{"formula": "Mn2Fe3Pt2Co", "sg": "No. 25", "xc": "GGA-PBEsol", "remark": "doubtful", "density of states within about 0.2 eV of the Fermi level [states/eV per atom]": 0.714, "spin polarisation near the Fermi level [%]": -9.69}
{"formula": "YLuBi2", "sg": "No. 123", "case": "on the lattice of YUBi2", "xc": "HSE", "density of states within about 0.2 eV of the Fermi level [states/eV per atom]": 0.078}
{"formula": "LuBiO4", "sg": "No. 14", "case": "+1% uniaxial strain along [001], other dimensions held", "xc": "HSE", "calculated band gap [eV]": 2.34}
{"formula": "C5H3ClN2O2", "sg": "No. 1", "case": "at 4 GPa", "xc": "rVV10", "hole mass (harmonic mean over directions) [m_e]": 4.650, "median energy of the optical transitions [eV]": 5.675}
{"formula": "BaMgYTaO6", "sg": "F-43m", "case": "on the lattice of BaMgLaTaO6", "xc": "B1WC", "calculated smallest direct gap [eV]": 4.363}
{"formula": "MoVS2Se2", "sg": "No. 187", "xc": "rVV10", "lowest optical phonon at the zone centre (negative if imaginary) [cm⁻¹]": 28.31}
{"formula": "CrFe2Rh", "sg": "No. 119", "xc": "MACE-MPA-0 (machine-learned potential)", "lowest optical phonon at the zone centre (negative if imaginary) [cm⁻¹]": 142.7}
{"formula": "Hf2Ru", "sg": "No. 139", "xc": "GGA-PBEsol", "reflectance at 589 nm [%]": 49.95, "refractive index at 589 nm": 4.105, "extinction coefficient at 589 nm": 2.597, "refractive index at 193 nm": 1.315, "extinction coefficient at 193 nm": 2.414}
{"formula": "NbCo2Ag", "sg": "No. 123", "case": "P4/mmm order with 33% unlike pairs", "xc": "PET-OMat-S (machine-learned potential)", "volume [Å³/atom]": 14.2}
{"formula": "AuAlTi2O6", "sg": "No. 123", "xc": "MACE-MPA-0 (machine-learned potential)", "volume [Å³/atom]": 11.1}
{"formula": "Ti2RuNi2Ag5", "sg": "P4/mmm", "xc": "r²SCAN", "volume [Å³/atom]": 15.4}
{"formula": "HfTiAsP", "sg": "P63mc", "xc": "LDA+SOC", "density of states within about 0.2 eV of the Fermi level [states/eV per atom]": 0.308}
{"formula": "CsRb2Ag3As2", "sg": "No. 166", "case": "-4.5% biaxial strain in the (0001) plane", "xc": "GGA-PBEsol", "volume [Å³/atom]": 28.1}
{"formula": "Sc9In3N2", "sg": "No. 164", "xc": "PET-MAD-S 1.6 (machine-learned potential)", "remark": "without LO-TO splitting", "highest zone-center phonon [cm-1]": 458}
{"formula": "CCl3F3Si", "sg": "No. 12", "xc": "r2SCAN-L", "calculated smallest direct gap [eV]": 6.437}
{"formula": "Sc3Au4", "sg": "No. 139", "xc": "GGA-PBEsol", "remark": "without LO-TO splitting", "highest zone-center phonon [cm-1]": 233}